Calculated properties

PBEsol on rescaled r2SCAN geometries run on cubic W in Im-3m, freestanding 0.67-nm-thick (110)-oriented thin film, 3 atomic layers, with 7 O atoms/nm² adsorbed in an ordered layer on the top face, 300 K, current along [001] (remark: not checked against measurements) finished: G_ball/W = 8.06 G₀/nm, ballistic conductance normalised to cross-sectional area = 0.933 ×10¹⁵ S/m², ratio of ballistic conductance per cross-sectional area to that of the bulk = 0.943, CRTA conductivity divided by the bulk value at identical τ = 0.587, ballistic conductance relative to the clean film along the same crystal direction = 0.649
optB88-vdW//rev-vdW-DF2 run on 1,3-cyclohexadiene adsorbed on Ru(10-11), 0.93 nm² cell, chd: 1,3-cyclohexadiene (remark: not checked against measurements; at best metastable in rev-vdW-DF2) finished: mean adsorption energy (per adsorbate, negative for favorable adsorption) at a surface density of 1.1 nm⁻² = -2.50 eV
HSE06-D3(BJ)//r2SCAN+rVV10 run on amorphous Si3N4 with 4.3×10¹⁴ cm⁻² NH2 and 4.3×10¹⁴ cm⁻² NH, reaction [C2H3O2]* + Hf(NEtMe)4 → NEtMe* + [C2H3O2]Hf(NEtMe)3 (Hf(NEtMe)4 = tetrakis(ethylmethylamido)hafnium) at a full inhibitor layer of acetic acid (bound by AcOH + NH2* → C2H3O2* + NH3; 4.3 per nm²), less one molecule per cell,, 1.16 nm² cell (remark: not checked against measurements; from a constrained structure, not a true saddle; its edge-sharing tetrahedra may be unusually reactive; one patch of a glass that a learned potential made; the slab has a lower form) finished: energy of the transition state with respect to the separated reactants = 1.10 eV
r2SCAN + T-matrix and Boltzmann transport run on 4H-SiC in P63mc, As on C's site, 4H polytype, hexagonal (h) C site, charge +1, no free-carrier scattering, 1e20 defects/cm³ (remark: this method missed its lab check on dopants that give free carriers; the defect's scattering is probably a little low) finished: average phonon-defect scattering rate at 2 THz due to force-constant changes only = 0.040 ns⁻¹, average phonon-defect scattering rate at 3 THz due to force-constant changes only = 0.22 ns⁻¹, average phonon-defect scattering rate at 4 THz due to force-constant changes only = 0.76 ns⁻¹, average phonon-defect scattering rate at 6 THz due to force-constant changes only = 5.6 ns⁻¹, average phonon-defect scattering rate at 8 THz due to force-constant changes only = 66 ns⁻¹, average phonon-defect scattering rate at 12 THz due to force-constant changes only = 57 ns⁻¹
DFT-LDA run on Yb-doped rocksalt GaN with 33.3% of the cation sites substituted, stress-free, one quasi-random Ga32Yb16N48 cell (remark: the same calculation in r2SCAN+rVV10 missed its lab check) finished: energy relative to the wurtzite phase = 377.8 meV per formula unit
CCSD(T)//ωB97X-D3(BJ) run on the gas-phase dissociation SeO3 → SeO2 + O (remark: not checked against measurements) finished: ΔE_diss(0 K) = 2.06 eV
DFT-LDA run on Al/Ta co-substituted rutile TiO2 (1 Al and 1 Ta per 8 f.u., each replacing one Ti), lowest arrangement found, (101) film clamped to the lattice of MoO2, space group P1, the ideal rutile cell's axes, single domain at 0 K and fixed strain (remark: the same calculation in r2SCAN+rVV10 missed its lab check; for one orientation of the dopants; undoped rutile TiO2 comes out much too soft) finished: avg. static dielectric constant κ = 119, out-of-plane static dielectric constant = 95.9, static κ along the a axis = 107, ε_b(0) = 149, c-axis static dielectric constant = 102
r²SCAN run on an O vacancy with added H near the interface of amorphous Al2O3 on amorphous InGaZnO4, 2.4 Å into the amorphous InGaZnO4 from interface 1 (remark: one site in one model; a nearby site is lower; a lower state of another sort isn't counted; a lower structure may be missing; the passivant doesn't stay bonded at the defect; its depth differs with its charge; not checked against measurements) finished: H binding energy at fixed charge state q = +2 (free-atom reference, positive = bound) = 1.28 eV
scalar-relativistic MP2 run on rubidium–zirconium neutral-atom pair in isolation, lowest electronic state found, relative to the separate atoms (remark: not checked against measurements) finished: interatomic potential energy U(r) at r = 1.4 Å = 43.55 eV, interatomic potential energy U(r) at r = 1.5 Å = 30.14 eV, interatomic potential energy U(r) at r = 1.6 Å = 20.86 eV, interatomic potential energy U(r) at r = 1.8 Å = 9.839 eV, interatomic potential energy U(r) at r = 2 Å = 4.612 eV, interatomic potential energy U(r) at r = 2.2 Å = 2.165 eV
r2SCAN with spin–orbit coupling run on BaCu2Ga in R-3m, r2SCAN structure finished: ρλ along the a axis at constant λ = 10.6 ×10⁻¹⁶ Ω m², (ρ₀λ)_c, constant mean free path = 51.0 ×10⁻¹⁶ Ω m², ρλ product (constant mean free path, from the direction-averaged conductivity) = 14.4 ×10⁻¹⁶ Ω m²
PBEsol + Boltzmann transport run on C54 TiSi2(001) roughened by 0.25 monolayer of its own atoms on random lattice sites, mean of 2 samples, 157 Å² surface cell, with a the shortest axis and c the longest (remark: the same calculation in r2SCAN missed its lab check on pure metals; the bare face reconstructs in this cell; a lower electronic state was found but not used) finished: diffusivity of surface scattering, 1 - p (0 if perfectly specular) = 0.731, ⟨Δρ·d⟩ per surface, average over current directions, thick film = 12.06 μΩ cm nm, resistivity increase due to surface scattering times film thickness, per surface, for thick films carrying current along [100] = 13.22 μΩ cm nm, resistivity increase due to surface scattering times film thickness, per surface, for thick films carrying current along [010] = 10.90 μΩ cm nm
ωB97X-D3(BJ) run on reactant complex of the gas-phase reaction CH3C(O)OH + Si(OH)3(Si(OH)3) → SiH(OH)3 + Si(OH)3(OC(O)(CH3)), singlet; second reactant: a molecular model of an oxygen vacancy, which is an Si-Si bond; surface modeled: silica finished: distance between the Si and O atoms that become bonded in the reaction = 3.05 Å, bond order (Mayer) of the Si–O bond formed on going from reactants to products = 0.03